DFT results

formula; symmetry; system; method; result
As2SbSe2; R-3m; start: r²SCAN; G0W0 from r2SCAN; "lifetime of electrons at 2 eV by G0W0 13.2 fs; inelastic mean free path of electrons at 2 eV by G0W0 8.8 nm; lifetime of holes at 2 eV by G0W0 5.2 fs; inelastic mean free path of holes at 2 eV by G0W0 3.6 nm; inelastic mean free path of electrons at 5 eV by G0W0 1.6 nm"
BiSb (bismuth antimonide); I4mm; -; G0W0 from r2SCAN; "lifetime of electrons at 2 eV by G0W0 19.4 fs; inelastic mean free path of electrons at 2 eV by G0W0 29.6 nm; inelastic mean free path of electrons at 5 eV by G0W0 2.7 nm; lifetime of holes at 2 eV by G0W0 13.9 fs; inelastic mean free path of holes at 2 eV by G0W0 15.1 nm"
HfSe; P4/nmm; -; G0W0 from r2SCAN; "lifetime of electrons at 2 eV by G0W0 4.4 fs; inelastic mean free path of electrons at 2 eV by G0W0 2.9 nm; inelastic mean free path of electrons at 5 eV by G0W0 0.9 nm; lifetime of holes at 2 eV by G0W0 5.4 fs; inelastic mean free path of holes at 2 eV by G0W0 1.3 nm"
AcBaC4; C2/m; start: r²SCAN; G0W0 from r2SCAN; "lifetime of electrons at 2 eV by G0W0 2.6 fs; inelastic mean free path of electrons at 2 eV by G0W0 2.0 nm; inelastic mean free path of electrons at 5 eV by G0W0 0.7 nm"
BiSTe2; Cmcm; start: r²SCAN; G0W0 from r2SCAN; "lifetime of electrons at 2 eV by G0W0 7.9 fs; inelastic mean free path of electrons at 2 eV by G0W0 5.5 nm; lifetime of holes at 2 eV by G0W0 8.2 fs; inelastic mean free path of holes at 2 eV by G0W0 4.3 nm; inelastic mean free path of electrons at 5 eV by G0W0 2.2 nm"
HfMgZr; I4mm; -; G0W0 from r2SCAN; "lifetime of electrons at 2 eV by G0W0 5.3 fs; inelastic mean free path of electrons at 2 eV by G0W0 1.9 nm; inelastic mean free path of electrons at 5 eV by G0W0 0.5 nm; lifetime of holes at 2 eV by G0W0 3.5 fs; inelastic mean free path of holes at 2 eV by G0W0 1.2 nm"
beta′-NbRu; -; start: r²SCAN; G0W0 from r2SCAN; "lifetime of electrons at 2 eV by G0W0 3.3 fs; inelastic mean free path of electrons at 2 eV by G0W0 2.1 nm; lifetime of holes at 2 eV by G0W0 10.7 fs; inelastic mean free path of holes at 2 eV by G0W0 5.7 nm; inelastic mean free path of electrons at 5 eV by G0W0 1.1 nm"
gamma-Cu3Sn; -; -; G0W0 from r2SCAN; "lifetime of electrons at 2 eV by G0W0 23.5 fs; inelastic mean free path of electrons at 2 eV by G0W0 26.2 nm; inelastic mean free path of electrons at 5 eV by G0W0 5.3 nm; lifetime of holes at 2 eV by G0W0 21.5 fs; inelastic mean free path of holes at 2 eV by G0W0 12.2 nm"